First-principles data

amorphous indium gallium oxide with an atomic In:Ga ratio of 1:5, Ga atom (bonded to 5 O; 3.78 Å from the defect) at an O vacancy holding two H (charge +2; as one H on metal and a hydroxyl; the missing O was bonded to 3 Ga; nearest metals Ga at 1.9 Å, Ga at 1.9 Å, Ga at 3.1 Å, Ga at 3.8 Å and Ga at 3.9 Å)
functional: LAK on r2SCAN geometries
remark: such values missed their lab check; a learned potential made the glass
C_Q(⁷¹Ga): 10.8 MHz

amorphous gallium zinc oxide with an atomic Ga:Zn ratio of 2:1, Ga atom (bonded to 4 O; 3.62 Å from the defect) at an O vacancy (charge 0; the missing O was bonded to 2 Ga and 1 Zn; nearest metals Ga at 1.4 Å, Ga at 1.7 Å, Zn at 2.3 Å, Ga at 3.1 Å and Ga at 3.1 Å)
functional: LAK on r2SCAN geometries
remark: such values missed their lab check; a learned potential made the glass
C_Q(⁷¹Ga): -11.1 MHz

Ga₂O₃ in the amorphous phase, Ga atom (bonded to 4 O at 1.85 to 1.92 Å), defect-free, quenched sample 6
functional: HSE06 on r2SCAN geometries
remark: such values missed their lab check; a learned potential made the glass
C_Q(⁷¹Ga): 7.7 MHz

amorphous Ga-Zn oxide (Ga:Zn = 1:1), Ga atom (bonded to 4 O; 3.65 Å from the defect) at interstitial H (charge +1; as a hydroxyl; nearest metals Zn at 2.3 Å, Zn at 2.4 Å, Zn at 2.4 Å, Zn at 2.6 Å and Ga at 3.6 Å)
functional: DFT-r2SCAN
remark: such values missed their lab check; a learned potential made the glass
C_Q(⁷¹Ga): 16.8 MHz
EFG asymmetry parameter η: 0.50

amorphous mixed oxide of indium, gallium and zinc in the atomic proportions 1:4:1, Ga atom (bonded to 4 O; 3.09 Å from the defect) at an O vacancy holding one H (charge +1; as H on metal; the missing O was bonded to 1 In, 1 Ga and 2 Zn; nearest metals Zn at 1.9 Å, Zn at 1.9 Å, In at 2.2 Å, Ga at 2.5 Å and Ga at 3.6 Å)
functional: DFT-r2SCAN
remark: such values missed their lab check; a learned potential made the glass
C_Q(⁷¹Ga): 11.5 MHz
EFG asymmetry parameter η: 0.15

amorphous Ga-Zn oxide (Ga:Zn = 5:1), Ga atom (bonded to 5 O; 3.15 Å from the defect) at an O vacancy holding two H (charge +2; as one H on metal and a hydroxyl; the missing O was bonded to 3 Ga; nearest metals Ga at 1.6 Å, Ga at 2.6 Å, Ga at 3.0 Å, Ga at 3.3 Å and Ga at 3.3 Å)
functional: DFT-r2SCAN
remark: such values missed their lab check; a learned potential made the glass; the sign means little, as η is near 1
C_Q(⁷¹Ga): 9.3 MHz
EFG asymmetry parameter η: 0.97

amorphous indium gallium oxide with an atomic In:Ga ratio of 1:2, Ga atom (bonded to 4 O; 3.58 Å from the defect) at an O vacancy with one H 4.3 Å away (charge +1; as H on metal; the missing O was bonded to 1 In and 2 Ga; the metals nearest to the vacant site are Ga at 1.9 Å, In at 2.0 Å, Ga at 2.3 Å, In at 2.9 Å and Ga at 3.5 Å)
functional: HSE06 on r2SCAN geometries
remark: such values missed their lab check; a learned potential made the glass
C_Q(⁷¹Ga): -20.5 MHz